DFT results

* PbMg3Se4 (Pm-3m): r2SCAN+rVV10 formation energy from the elements -1.15 eV per atom
* Li4PdHg2Cd (I4/mmm): r2SCAN meta-GGA formation energy from the elements -0.35 eV per atom